When C2H5IN6PbS (P21/c) is calculated with r2SCAN+rVV10, the field gradient Vzz (I) is 11.2 ×10²¹ V/m², the field gradient's asymmetry (I) is 0.72, the quadrupole coupling size (I) is 186 MHz and the highest NQR line (I) is 51.5 MHz.
We ran r2SCAN+rVV10 on Bi₄Ce₃Pd₃ (I4̄3d, cubic) and found that its field gradient Vzz (Pd) is -2.74 ×10²¹ V/m², its field gradient's asymmetry (Pd) is 0.22, its quadrupole coupling size (Pd) is 43.7 MHz, its highest NQR line (Pd) is 13.0 MHz, its field gradient Vzz (Bi) is -30.0 ×10²¹ V/m² and its field gradient's asymmetry (Bi) is 0.06.